First-principles data

Task: estimate the r2SCAN result for aluminium sulfide (Al2S3) in Cc.
Answer: E_f -1.27 eV atom⁻¹
Experiment gives Al2S3 (P61) a formation enthalpy of -724 kJ/mol (single crystal, 298 K).

Task: estimate the r2SCAN result for PbCdAsSb in Cc.
Answer: E_f -0.03 eV atom⁻¹

Q: What does HSE06 give for Sc10CuAu intermetallic in I4/mmm?
A: The E_f is -0.18 eV atom⁻¹.

Q: What does HSE06 give for Hf5In intermetallic in P4/mmm (remark: doubtful: it includes the strain energy of another functional's geometry)?
A: The E_f is 0.02 eV atom⁻¹.

Q: What does PET-OMat-S (machine-learned potential) give for SrRh3Sn2 intermetallic in P6mm?
A: The E_f is -0.55 eV atom⁻¹.

Q: What does r2SCAN+D3(BJ) give for aluminum tin telluride (Al2SnTe) in I-42d?
A: The E_f is -0.13 eV atom⁻¹.

Q: What does HSE06 give for Hf2MoPt intermetallic in P4/mmm?
A: The E_f is -0.68 eV atom⁻¹.

Q: What does r2SCAN give for Ga2MgGeO6 in R3?
A: The E_f is -2.19 eV atom⁻¹.

Task: estimate the PBEsol result for TaCu in P4/nmm.
Answer: E_f 0.14 eV atom⁻¹

Task: estimate the rev-vdW-DF2 result for AlAsSiS in P3m1.
Answer: E_f -0.53 eV atom⁻¹

Q: What does PBEsol give for Zn2Mg2S3Te in Cmmm?
A: The E_f is -0.84 eV atom⁻¹.

Q: What does LDA give for PtRh2 intermetallic in Cmcm (remark: doubtful: it includes the strain energy of another functional's geometry)?
A: The E_f is 0.07 eV atom⁻¹.

Q: What does PBEsol give for strontium iridium silver carbide (Sr2IrAgC) in P4/mmm?
A: The E_f is -0.18 eV atom⁻¹.

Task: estimate the r2SCAN+D3(BJ)-ATM result for bismuth stannate (Bi2Sn2O7) in C2/m.
Answer: E_f -1.46 eV atom⁻¹

Task: estimate the PBEsol result for Y2CuAl3 in P3m1.
Answer: E_f -0.45 eV atom⁻¹

Q: What does MACE-MPA-0 (machine-learned potential) give for TiNi4 intermetallic in I4/m?
A: The E_f is -0.31 eV atom⁻¹.